According to r²SCAN, diffusion of the interstitial N along the coincidence interface of tetragonal WSi2(110) with Si-terminated 3C-SiC(111) (4:9 lattice match, 0.2° rotation, strains of -1.7% and -2.5% in SiC) (remark: this method missed its lab check; an idealized interface) has an E$_{segr}$ vs the same defect in bulk WSi$_2$ (<0 = bound) of -4.16 eV.